[DFT (LDA)] La2InSi in Fm-3m: average DOS within approximately ±0.2 eV of the Fermi level = 0.888 states/eV per atom, mean Fermi velocity ⟨v_F⟩ = 3.997 10⁵ m/s
[DFT-HSE06] SrAgIn2Ge in I4mm: average DOS within approximately ±0.2 eV of the Fermi level = 0.205 states/eV per atom
[DFT-r2SCAN] Al3 Nb1 Ti2 in P-3m1, No. 164: average DOS within approximately ±0.2 eV of the Fermi level = 0.595 states/eV per atom, polarization-averaged intraband plasma energy = 3.454 eV, in-plane Drude plasma frequency = 3.179 eV, Drude plasma frequency for light polarized along c = 3.946 eV, ρ × λ (directional average) = 16.93 10⁻¹⁶ Ω m², product of resistivity and electron mean free path in the ab plane = 19.04 10⁻¹⁶ Ω m²
[BEEF-vdW] Ga3 Hg1 Ti4 in I4/mmm, No. 139: average DOS within approximately ±0.2 eV of the Fermi level = 0.814 states/eV per atom
[DFT-HSE06] B1 Si2 Zr6 in P-62m, No. 189: average DOS within approximately ±0.2 eV of the Fermi level = 0.534 states/eV per atom
[DFT-HSE06] C2 Hf1 Mo2 N1 in P3m1, No. 156: average DOS within approximately ±0.2 eV of the Fermi level = 0.225 states/eV per atom
[LAK] Zr2NbMo3 in R-3m: average DOS within approximately ±0.2 eV of the Fermi level = 0.636 states/eV per atom
[DFT-r2SCAN] O1 Pt1 Sc3 in Pm-3m, No. 221: average DOS within approximately ±0.2 eV of the Fermi level = 1.099 states/eV per atom, polarization-averaged intraband plasma energy = 3.844 eV, ρ × λ (directional average) = 9.957 10⁻¹⁶ Ω m²
[DFT-HSE06] Ag1 Cu1 Ir2 in P4/mmm, No. 123, in the unit cell of RuIr2Cu: average DOS within approximately ±0.2 eV of the Fermi level = 1.086 states/eV per atom, mean Fermi velocity ⟨v_F⟩ = 4.147 10⁵ m/s
[DFT-r2SCAN] C2 Hf1 Sc3 Sn2 in P3m1, No. 156: average DOS within approximately ±0.2 eV of the Fermi level = 0.324 states/eV per atom
[r2SCAN+SOC] Al2 Cu1 V1 in P4/mmm, No. 123: average DOS within approximately ±0.2 eV of the Fermi level = 0.364 states/eV per atom, mean Fermi velocity ⟨v_F⟩ = 4.123 10⁵ m/s
[DFT-PBEsol] B20 NiSi, [111] axis strained uniaxially by +2.4%: average DOS within approximately ±0.2 eV of the Fermi level = 0.341 states/eV per atom, E_strain = 3.989 meV per atom, σ (uniaxial, tension positive) = 4.508 GPa
[DFT-r2SCAN] Mo1 Ta1 W2 Zr2 in Amm2, No. 38: average DOS within approximately ±0.2 eV of the Fermi level = 0.997 states/eV per atom, polarization-averaged intraband plasma energy = 5.608 eV, ρ × λ (directional average) = 7.667 10⁻¹⁶ Ω m²
[DFT-HSE06] HfPt2Au in I4/mmm, +0.5% biaxial strain in the (001) plane: average DOS within approximately ±0.2 eV of the Fermi level = 0.233 states/eV per atom, mean Fermi velocity ⟨v_F⟩ = 8.343 10⁵ m/s, E_strain = 0.771 meV per atom, average of the two in-plane principal stresses (tension taken as positive) = 1.457 GPa
[DFT-PBEsol] Ca3 Mg1 O1 in Pm-3m, No. 221: average DOS within approximately ±0.2 eV of the Fermi level = 0.604 states/eV per atom
[BEEF-vdW] Y2C electride, (0001) biaxial strain, ε = -1.6%: average DOS within approximately ±0.2 eV of the Fermi level = 0.872 states/eV per atom, mean Fermi velocity ⟨v_F⟩ = 2.277 10⁵ m/s, E_strain = 6.939 meV per atom, average of the two in-plane principal stresses (tension taken as positive) = -3.069 GPa